Al0.49Y0.29Hf0.22O1.61 glass
functional: r2SCAN+rVV10
remark: a learned potential made the glass; this method failed its lab check; its conductivities tend to be low
AF thermal conductivity at 600 K: 1.05 W m-1 K-1

Ge0.5Se0.31Te0.19 glass
functional: r2SCAN+rVV10
remark: a learned potential made the glass; its conductivities tend to be high
amorphous limit of thermal conductivity (Cahill–Pohl) at 300 K: 0.35 W m-1 K-1
high-temperature amorphous limit of thermal conductivity (Cahill–Pohl): 0.36 W m-1 K-1
longitudinal speed of sound: 2.78 km s⁻¹
transverse elastic wave velocity: 1.54 km s⁻¹

Se0.6Sb0.34Ge0.06 glass
functional: r2SCAN+rVV10
remark: a learned potential made the glass
average Born effective charge of Ge: 2.50 e
average Born effective charge of Sb: 3.04 e
average Born effective charge of Se: -1.98 e

Ge0.42Se0.31Te0.19P0.08 glass
functional: r2SCAN+rVV10
remark: a learned potential made the glass; this method failed its lab check; its conductivities tend to be low
AF thermal conductivity at 600 K: 0.172 W m-1 K-1